DFT results

r2SCAN+rVV10 run on (111)-oriented polar orthorhombic Hf₀.₅Zr₀.₅O₂ (space group Pca2_1) between short-circuited (0001)-oriented ruthenium electrodes, 6 cation planes thick, ordered alloy, hcp Ru strained to fit the film, abrupt single-domain model, polarization counted from cubic fluorite, with Nb in place of the metal of the electrode's first plane at its top interface, polarized toward the top interface, at the interface that the polarization points toward (remark: not checked against measurements; the film became distorted at an interface) finished: distance from the film's outermost cations to the electrode's first plane = 2.74 Å, buckling of the electrode's first plane = 0.54 Å, Bader charge of the nearer half of the electrode = 2.10 e/nm², mean Bader charge of the film's outermost O = -1.37 e, greatest height of the film's O beyond its outermost cations = 1.24 Å
r2SCAN+rVV10 run on a shorted capacitor of wurtzite Ga0.67Sc0.33N (0001) between Al-ended RuAl(001) electrodes, 8 cation planes thick, ordered alloy with zigzag chains of the rarer cation, CsCl-type RuAl strained to fit the film, abrupt single-domain model, at the interface that the polarization points away from (remark: not checked against measurements) finished: distance from the film's outermost cations to the electrode's first plane = 2.54 Å, buckling of the electrode's first plane = 0.54 Å, Bader charge of the nearer half of the electrode = 5.91 e/nm², mean Bader charge of the film's outermost N = -1.87 e, greatest height of the film's N beyond its outermost cations = 0.75 Å
r2SCAN+rVV10 run on a shorted capacitor of polar (Pca21) ZrO2 (001) between W(110) electrodes, 8 cation planes thick, bcc W strained to fit the film, abrupt single-domain model, polarization counted from cubic fluorite, with 1/2 F added for each outermost cation at its top interface, polarized toward the top interface, at the interface that the polarization points toward (remark: not checked against measurements) finished: distance from the film's outermost cations to the electrode's first plane = 2.77 Å, buckling of the electrode's first plane = 0.43 Å, Bader charge of the nearer half of the electrode = 1.80 e/nm², mean Bader charge of the film's outermost F = -0.81 e, mean Bader charge of the film's outermost O = -1.26 e, greatest height of the film's F beyond its outermost cations = 0.59 Å
r2SCAN+rVV10 run on shorted FeCAP made of (001)-oriented Pca21 Hf₀.₅Zr₀.₅O₂ and (111)-oriented, nitrogen-terminated TiN electrodes, 8 cation planes thick, ordered alloy, rock-salt TiN strained to fit the film, abrupt single-domain model, polarization counted from cubic fluorite, with 1/2 O removed for each outermost cation at its top interface, polarized away from the top interface, at the interface that the polarization points toward (remark: not checked against measurements; the film reconstructed here) finished: distance from the film's outermost cations to the electrode's first plane = 2.11 Å, buckling of the electrode's first plane = 0.15 Å, Bader charge of the nearer half of the electrode = -3.56 e/nm², mean Bader charge of the film's outermost O = -1.26 e, greatest height of the film's O beyond its outermost cations = 0.48 Å